With HSE06, we obtain for an O vacancy with added NH near the interface of amorphous HfO2 on amorphous InGaZn4O7 (0.6 Å into the amorphous InGaZn4O7 from interface 1) (remark: one site in one model; one charge is only metastable; the glass itself may hold the carrier; the passivant doesn't stay bonded at the defect; includes a wider rearrangement of the stack; this method missed its lab check) a (+4/+3) charge transition level above the a-InGaZn4O7 VBM of 2.65 eV.
Calculations on Mg diffusion along the coincident-site Cu(111)/SiO2(0001) heterointerface (O-terminated α-quartz SiO2) (domain-matched at 4:1 surface unit cells, 0° twist, SiO2 carrying strains of 2.8% and 2.8%) with PBEsol (remark: the same calculation in r2SCAN missed its lab check; an idealized interface; the defect probably lies lower away from the interface) yield a ΔE_seg (reference: most stable solute site in bulk Cu, negative = segregation favored) of -3.18 eV.